Crystal, Symmetry, System, Theory, Remark, Result
Zn2Au3Ti, P4/mmm, "Mg substituting for Zn, 1 in 8", HSE, -, density of states within about 0.4 eV of the Fermi energy 0.329 states/eV per atom; spin polarisation in the vicinity of the Fermi level 8.12 %; maximum site-projected spin moment 0.975 μB
IrFe7, I4/mmm, "neutral vacancy on the Fe sublattice (site 1 of 3), 32-atom cell", r²SCAN, -, density of states within about 0.4 eV of the Fermi energy 0.662 states/eV per atom; spin polarisation in the vicinity of the Fermi level -52.53 %; total spin magnetic moment of the cell 78.14 μB; maximum site-projected spin moment 2.970 μB
In2AuBaGe, I4mm, "Cd substituting for In, 1 in 10", GGA-PBEsol, -, density of states within about 0.4 eV of the Fermi energy 0.367 states/eV per atom
LiW31, Fm-3m, -, GGA-PBEsol, -, density of states within about 0.4 eV of the Fermi energy 0.441 states/eV per atom
Sn3RhLa, I4mm, -, r2SCAN+SOC, -, density of states within about 0.4 eV of the Fermi energy 0.348 states/eV per atom
Ga3AlN2Sb2, P1, "neutral Ga vacancy (site 1 of 6), 32-atom cell", GGA-PBEsol, -, density of states within about 0.4 eV of the Fermi energy 0.202 states/eV per atom
TaMo3S4Se4, P1, "P substituting for Se (site 3 of 4), 1 in 8", BEEF-vdW, -, density of states within about 0.4 eV of the Fermi energy 0.411 states/eV per atom
anti-CdI2-type Ta2C, -, "Ga substituting for Ta, 1 in 18", r²SCAN, -, density of states within about 0.4 eV of the Fermi energy 0.259 states/eV per atom
EuFe4P12, Im-3, "Cr substituting for Fe, 1 in 8", GGA-PBEsol, -, density of states within about 0.4 eV of the Fermi energy 0.627 states/eV per atom; spin polarisation in the vicinity of the Fermi level 37.92 %; total spin magnetic moment of the cell 15.3 μB; maximum site-projected spin moment 6.547 μB
YSc2AlC, P4/mmm, -, BEEF-vdW, -, density of states within about 0.4 eV of the Fermi energy 0.410 states/eV per atom
Ta2NbSi2, P4/mbm, "Mn substituting for Nb, 1 in 6", SOGGA, -, density of states within about 0.4 eV of the Fermi energy 0.528 states/eV per atom; spin polarisation in the vicinity of the Fermi level -4.02 %; total spin magnetic moment of the cell 3.064 μB; maximum site-projected spin moment 2.731 μB
Hf3PTe3, P21/m, -, HSE, -, density of states within about 0.4 eV of the Fermi energy 0.296 states/eV per atom
RbMnP, P4/nmm, "neutral H interstitial, 24-atom cell", LDA, "doubtful: the run may have ended in a false, metastable or unconverged electronic or spin state", density of states within about 0.4 eV of the Fermi energy 0.724 states/eV per atom; spin polarisation in the vicinity of the Fermi level -46.68 %; total spin magnetic moment of the cell 14.05 μB; maximum site-projected spin moment 1.948 μB
In3RhIrTi3, P-6, -, LDA+SOC, -, density of states within about 0.4 eV of the Fermi energy 0.643 states/eV per atom
HgCu2GeSe2Te2, C2, "In substituting for Hg, 1 in 4", GGA-PBEsol, -, density of states within about 0.4 eV of the Fermi energy 0.196 states/eV per atom
CuAuPdSc, I-4m2, -, HISS, -, density of states within about 0.4 eV of the Fermi energy 0.307 states/eV per atom
Al3Fe4Si, P4/mmm, "In substituting for Al (14-fold site), 1 in 12", r²SCAN, -, density of states within about 0.4 eV of the Fermi energy 0.778 states/eV per atom; spin polarisation in the vicinity of the Fermi level -37.84 %; total spin magnetic moment of the cell 7.434 μB; maximum site-projected spin moment 1.200 μB
W3TiN4, Imm2, "neutral N interstitial, 32-atom cell", r2SCAN+SOC, -, density of states within about 0.4 eV of the Fermi energy 0.334 states/eV per atom
BiY4Te3, Cmmm, -, LAK, -, density of states within about 0.4 eV of the Fermi energy 0.499 states/eV per atom
Ru2CaC2, I4/mmm, -, GGA-PBEsol, -, density of states within about 0.4 eV of the Fermi energy 0.392 states/eV per atom
La3Ru2Zn9, C2/m, "Y substituting for La (17-fold site), 1 in 6", BEEF-vdW, -, density of states within about 0.4 eV of the Fermi energy 0.650 states/eV per atom
Mg2Si, P4/nmm, -, HSE, doubtful, density of states within about 0.4 eV of the Fermi energy 0.183 states/eV per atom
C15 Pt2La, Fd-3m, "Ni substituting for Pt, 1 in 16", HSE, -, density of states within about 0.4 eV of the Fermi energy 0.366 states/eV per atom
Ni2NbSi2, I4/mmm, "neutral Nb-on-Ni antisite, 25-atom cell", HSE12s, -, density of states within about 0.4 eV of the Fermi energy 0.302 states/eV per atom